Computed values

Calculations on the reactant-side complex in the gas-phase protolytic ligand exchange ScBr3 + (CH3)3CNH2 → Sc((CH3)3CNH)Br2 + HBr (singlet) with ωB97X-D3(BJ) yield a H–Br separation for the bond created by the reaction of 3.14 Å and a MBO of the H–Br bond that forms in the reaction of 0.00.